Simulation summary

diamond cubic silicon, tin substitutional next to interstitial carbon (Sn_Si–C_i), charge +1, spin 1/2, about Cs symmetry, nucleus: Si with 4 Si at 2.31 to 2.36 Å, 3.39 Å from the atom with the most spin, mean of 2 alike by DD-PBE0 on HSE06 geometries (remark: sensitive to the k-mesh) -> integrated spin magnetization in the atom's Voronoi volume 0.036 electrons
4H-silicon carbide (P63mc), titanium atom occupying a silicon lattice site next to a carbon vacancy (Ti_Si–V_C), 4H polytype, charge -1, spin 1/2, on the hexagonal site of C and the quasi-cubic site of Si, about Cs symmetry, nucleus: Si with 4 C at 1.88 to 1.89 Å, 5.18 Å from the atom with the most spin, mean of 2 alike by r²SCAN on HSE06 geometries -> integrated spin magnetization in the atom's Voronoi volume 0.020 electrons
β-Si3N4 (P63/m), Sn on Si's site, charge -1, spin 1/2, about Cs symmetry, nucleus: Si with 4 N at 1.69 to 1.77 Å, 3.0 Å from the atom with the most spin, mean of 2 alike by PBEsol on HSE06 geometries (remark: this charge is never the stable one) -> integrated spin magnetization in the atom's Voronoi volume 0.007 electrons
monoclinic hafnia (P21/c), native oxygen interstitial (O_i), charge -1, spin 1/2, about C1 symmetry, nucleus: Hf with 8 O at 2.05 to 2.37 Å, 2.35 Å from the atom with the most spin by r²SCAN on HSE06 geometries (remark: this charge is never the stable one) -> integrated spin magnetization in the atom's Voronoi volume -0.005 electrons
α-quartz silica (P3221), phosphorus atom occupying a silicon lattice site next to a native oxygen interstitial (P_Si–O_i), charge 0, spin 1/2, about C2 symmetry, nucleus: Si with 4 O at 1.61 to 1.62 Å, 3.26 Å from the atom with the most spin, mean of 2 alike by PBEsol on HSE06 geometries -> integrated spin magnetization in the atom's Voronoi volume 0.000 electrons